DFT results

| crystal | symmetry | case | method | remark | energy relative to the most stable terrace site [eV] |
|---|---|---|---|---|---|
| Cu | Fm-3m, no. 225 | adsorbed atomic Se on the (111) surface, stepped (557) surface, unreconstructed, close-packed {100}-faceted steps, 12.4 Å terraces, Se adsorbed every 7.6 Å along the step, coordinated to 2 Cu at its edge, 2 at its base and 1 in the terrace | r²SCAN+rVV10 on rescaled PBEsol geometries | not checked against measurements | -0.52 |